Calculated properties

We ran r²SCAN on Au2InGaTe4 (Pccm) and found that its B0 is 16 GPa.

We ran HSE on anti-La2O3-type Mg₃N₂ and found that its atomic volume is 11.4 Å^3/atom.

When KMoO2F (P3121) is calculated with r2SCAN+rVV10, the plasma energy along the a direction is 1.40 eV, the b-axis plasma frequency is 1.40 eV, the ħω_p,c is 1.20 eV and the maximum plasma frequency over all directions is 1.40 eV.

We ran Boltzmann equation in PET-MAD, on a structure that the potential relaxed and DFT didn't on Al₅BiAs₄ (I4̄m2) (temperature: 300) and found that its mean LTC at 300 K (phonon Boltzmann equation, machine-learned force field) is 26.06 W/m-K, its highest principal lattice thermal conductivity at 300 K from the Peierls–Boltzmann equation with a machine-learned force field is 31.49 W/m-K, its lowest principal lattice thermal conductivity (LTC) at 300 K from a phonon BTE calculation with a machine learning potential (MLP) is 15.20 W/m-K, its max-to-min anisotropy ratio of the phonon thermal conductivity at 300 K from BTE calculations with a machine-learned force field is 2.07, its isotopically pure mean κL at 300 K (MLIP, BTE) is 26.06 W/m-K and its mean frequency-normalised phonon linewidth at 300 K from MLIP-based Boltzmann transport is 0.36 %.

We ran HSE06 with spin-orbit coupling where it matters, over all directions on AlGeSi₂Te (R3̄m) and found that its average electron effective mass is 0.46 m0.

When the (10-17) surface of PbSnS2 (R-3m) is calculated with r²SCAN, the surface formation energy is 0.13 J m-2.

When BaPt₂B₂ (I4/mmm) is calculated with GGA-PBEsol, the G is 58 GPa and the tensile modulus is 147 GPa.

When Zn₄Se₃S (P4̄3m) is calculated with r2SCAN+rVV10, the B0 is 71 GPa.

When SrNi₂Ge (Pmmn) is calculated with r²SCAN, the formation enthalpy is -0.42 eV/atom.

When AgMg₂InSe₄ (Cm) is calculated with AMSET without the carriers' screening of phonons (r2SCAN's bands fitted to HSE06's, with spin-orbit coupling), the n-type carrier mobility at 900 K computed with AMSET is 48 cm²/(V s), the (S²σ)_max (n-type, T = 900 K, AMSET) is 4.0 μW/(cm K²), the Seebeck coefficient calculated with AMSET at 900 K and an electron concentration of 10¹⁹ cm⁻³ is -227 μV K⁻¹, the maximum n-type thermoelectric figure of merit at 900 K for an assumed κL is 0.29, the second-best-axis μn at 900 K computed with AMSET is 48 cm²/(V s) and the Fröhlich scattering rate for electrons in the pristine material at 900 K is 171.9 per ps.

We ran PBE0, of the electrons alone, at long wavelengths on CsRbSiO₃ (C2/m) and found that its optical anisotropy Δn is 0.037 and its n is 1.574.

When Pb₃SnGe₄Te₈ (Cm) is calculated with HSE, the calculated band gap is 0.89 eV.

We ran r2SCAN with the gap of HSE06, with independent particles on LaMg₅Sb₉Se₉S₁₁ (Cm) and found that its maximum refractive index over all polarization directions at a wavelength of 1310 nm is 2.94.

When CsInO2 (I-42d) is calculated with HSE, the calculated minimum direct energy gap is 3.41 eV.

When Ru₂ZrSn (Fm3̄m) is calculated with HSE, the calculated minimum direct energy gap is 0.53 eV.

When CsYNi₄Hf₄Te₁₀ (Cm) (temperature: 300) is calculated with Boltzmann equation in the hybrid HSE06, the HSE06 lattice thermal conductivity κ_lat at 300 K, averaged over x, y and z is 1 W/m-K, the phonon thermal conductivity κph in the direction where it is lowest, from the Boltzmann equation with HSE06 at 300 K is 0.09 W/m-K, the ratio of κL along the most conductive direction to that along the least conductive at 300 K (Boltzmann transport, HSE06) is 19.19, the HSE06 mean relative line width of the phonon modes at 300 K from the Peierls-Boltzmann equation is 1.98 % and the κC/(κP + κC) at 300 K (phonon BTE, HSE06) is 11.20 %.